Calculated properties

| compound | symmetry | system | method | remark | result |
|---|---|---|---|---|---|
| 4H-SiC | - | oxygen–sulfur defect pair (O_i–S_C), 4H polytype, charge 0, on the C site with 4 Si at 1.89 Å, atom: Si with 1 O at 1.74 Å, 3 C at 1.88 to 1.94 Å and 1 S at 2.27 Å, 1.7 Å from the defect | HSE06 ΔSCF on r²SCAN geometries | such values missed their lab check; the frozen core may make Si's shifts 10 to 20% too large | ΔE_B(Si 2p) relative to the same site in the perfect lattice 0.39 eV; Si 2p core-level binding energy shift relative to the average over Si sites in the perfect crystal 0.41 eV |
| SiO2 on Si(110) | - | Si atom (bonded to 3 Si at 2.35 to 2.39 Å and 1 As at 2.45 Å; bonded to the added As; 0.9 Å into the Si from the interface) at a Si dangling bond (backed by two O and one Si) with As in place of the Si (charge 0; 1.5 Å into the amorphous SiO2 from the interface) in a stack | PBEsol ΔSCF on HSE06 geometries | atoms' shifts narrowly missed their lab check; one small model of the interface; the frozen core made Si's shifts 12% too large in test molecules | Si 2p binding energy shift with respect to the average in the interior of defect-free silicon -0.09 eV; Si 2p binding energy shift due to initial-state effects, relative to the line averaged over the silicon interior before the defect is introduced -0.17 eV; contribution of final-state effects to ΔE_B(Si 2p), measured from the mean E_B inside the Si without the defect 0.08 eV |
| layer of SiO2 on top of Si3N4 | - | Si atom (bonded to 1 O at 1.65 Å and 3 N at 1.72 to 1.76 Å; 3.0 Å from the defect's centre; 1.8 Å into the amorphous Si3N4 from the interface) at an N dangling bond (backed by two Si) with Se in place of the N (charge 0; 4.2 Å into the amorphous Si3N4 from the interface) in a stack | PBEsol ΔSCF on HSE06 geometries | atoms' shifts narrowly missed their lab check; one small model of the interface; the frozen core made Si's shifts 12% too large in test molecules | core-level shift (CLS) of Si 2p from its mean binding energy inside the pristine (defect-free) amorphous Si3N4 0.34 eV; initial-state component of the Si 2p binding-energy shift, referenced to the average peak position inside the pristine a-Si3N4 0.12 eV; final-state term in ΔE_B(Si 2p), taking the interior mean of the defect-free amorphous Si3N4 as zero 0.22 eV |
| pseudomorphic Si0.5Ge0.5 on Si(001) | - | Si atom (bonded to 2 Si at 2.34 to 2.35 Å and 2 Ge at 2.38 to 2.44 Å; 3.9 Å from the defect's centre; 4.9 Å into the Si0.5Ge0.5 from the interface) at a Si vacancy (charge -2; 7.7 Å into the Si0.5Ge0.5 from the interface) in a stack | r²SCAN ΔSCF on HSE06 geometries | atoms' shifts narrowly missed their lab check; one small model of the interface; not converged with the cell's size; the frozen core made Si's shifts 12% too large in test molecules | Si 2p binding energy shift with respect to the same atom without the defect -0.72 eV |
| SiO2 on the {0001} faces of 4H-SiC (structural model 4) | - | Si atom (bonded to 4 O at 1.61 to 1.64 Å; 4.2 Å from the defect's centre; 2.5 Å into the amorphous SiO2 from the interface at the Si face (0001) of 4H-SiC) at a regular C-C bond with added F (charge +1; 0.2 Å into the 4H-SiC from the interface at the Si face (0001) of 4H-SiC) in a stack | r²SCAN ΔSCF on HSE06 geometries | atoms' shifts narrowly missed their lab check; one small model of the interface; the passivant doesn't stay bonded at the defect; a bond of the stack has broken; the named bond stays whole, and another breaks; the frozen core made Si's shifts 12% too large in test molecules; includes this model's interface dipole | Si 2p CLS vs. the mean BE inside defect-free 4H-SiC 3.06 eV |
| Si0.75Ge0.25(001)/SiO2 heterostructure with the Si0.75Ge0.25 epitaxially strained to Si | - | Si atom (bonded to 4 Si at 2.37 to 2.61 Å; 2.1 Å from the defect's centre; 6.6 Å into the Si0.75Ge0.25 from the interface) at a Ge vacancy (charge -2; 7.7 Å into the Si0.75Ge0.25 from the interface) in a stack | r²SCAN ΔSCF on HSE06 geometries | atoms' shifts narrowly missed their lab check; one small model of the interface; the alloy is an ordered stand-in; the frozen core made Si's shifts 12% too large in test molecules | shift in the silicon 2p core-electron binding energy from its mean inside the pristine Si0.75Ge0.25 -0.94 eV |
| Si4O5N2-covered Si(001) | - | Si atom (bonded to 2 O at 1.62 to 1.67 Å and 1 N at 1.75 Å; 1.4 Å from the defect's centre; 3.4 Å into the amorphous Si4O5N2 from the interface) at an O vacancy (charge 0; 4.7 Å into the amorphous Si4O5N2 from the interface) in a stack | HSE06 ΔSCF | atoms' shifts narrowly missed their lab check; one small model of the interface; the frozen core made Si's shifts 12% too large in test molecules | Si 2p binding energy shift with respect to the same atom without the defect -0.80 eV |
| h-BN | No. 194 | vacancy–silicon defect pair (V_N–Si_B), at the measured lattice, charge +2, atom: Si with 3 N at 1.69 to 1.97 Å, part of the defect | HSE06 ΔSCF on r²SCAN geometries | such values missed their lab check; the frozen core may make Si's shifts 10 to 20% too large | ΔE_B(Si 2p) relative to Si_B (q = +1) 1.18 eV |
| SiO2 film on the GaN(1-100) substrate | - | Si atom (bonded to 2 O at 1.61 to 1.68 Å, 1 N at 1.80 Å and 1 Si at 2.48 Å; 1.4 Å from the defect's centre; 0.8 Å into the amorphous SiO2 from the interface) at an O vacancy (charge 0; 1.4 Å into the amorphous SiO2 from the interface) in a stack | HSE06 ΔSCF | atoms' shifts narrowly missed their lab check; one small model of the interface; the frozen core made Si's shifts 12% too large in test molecules | Si 2p binding energy shift with respect to the same atom without the defect -0.59 eV |
| HfO2/SiO2 on s-Si0.75Ge0.25(001) (pseudomorphic to Si) | - | Si atom (bonded to 1 H at 1.48 Å and 3 Si at 2.32 to 2.35 Å; bonded to the added H; 4.7 Å into the Si0.75Ge0.25 from the Si0.75Ge0.25/SiO2 interface at the channel's upper face) at N on Si's site with added H (charge 0; 3.2 Å into the Si0.75Ge0.25 from the Si0.75Ge0.25/SiO2 interface at the channel's upper face) in a stack | HSE06 ΔSCF | atoms' shifts narrowly missed their lab check; one small model of the interface; the alloy is an ordered stand-in; the frozen core made Si's shifts 12% too large in test molecules | shift in the silicon 2p core-electron binding energy from its mean inside the pristine Si0.75Ge0.25 -0.16 eV |